Q: What does r²SCAN+U give for the (001) surface of LiMn2FeO6 [C2/m] (another cut) (remark: may be polar)?
A: The surface energy is 0.72 J m-2.

Task: estimate the r2SCAN result for the (11-20) surface of CuMgAlO3 [R3m].
Answer: surface energy 1.48 J m-2

Task: estimate the r2SCAN result for the (001) surface plane of Li3Ag2AuGa6O12 [C2/m].
Answer: surface energy 1.07 J m-2

Task: estimate the r2SCAN result for the (102) surface plane of Ba4La2Cu4Ta2O17 [P4/mmm].
Answer: surface energy 1.22 J m-2

Task: estimate the r²SCAN+D4 result for the (111) surface plane of LaBiSe4 [P4/nmm].
Answer: surface energy 0.41 J m-2

Task: estimate the r2SCAN result for the (101) surface plane of Mn9Cu2Al5 [P4/mmm].
Answer: surface energy 1.83 J m-2

Task: estimate the r2SCAN result for the (041) surface of Ir5Ge3 [Pbam].
Answer: surface energy 1.44 J m-2

Q: What does r2SCAN give for the (100) surface plane of Sr15Be(O2)16 [Cm]?
A: The surface energy is 0.40 J m-2.

Q: What does r2SCAN give for the (001) surface plane of Sr2ThSi4O12 [P4/nbm]?
A: The surface energy is 1.42 J m-2.

Q: What does r2SCAN give for the (101) surface plane of MgNb2O4 [Pnnm]?
A: The surface energy is 1.83 J m-2.

Q: What does r²SCAN+rVV10 give for the (230) surface of Sr3GaSb3 [P21/c] (remark: may be polar)?
A: The surface energy is 0.63 J m-2.

Q: What does r²SCAN+rVV10 give for the (101) surface plane of Cs3RbPtTe [Pmn21]?
A: The surface energy is 0.30 J m-2.

Q: What does r2SCAN give for the (001) surface plane of Ta4MoFe [P4/mmm]?
A: The surface energy is 2.91 J m-2.

Task: estimate the r2SCAN result for the (110) surface of TaIr7 [Fm-3m].
Answer: surface energy 3.11 J m-2

Task: estimate the r2SCAN result for the (110) surface plane of ZrSb2O7 [C2/c].
Answer: surface energy 0.97 J m-2

Q: What does r2SCAN give for the (110) surface of CaTi2O4 [Cmcm]?
A: The surface energy is 1.37 J m-2.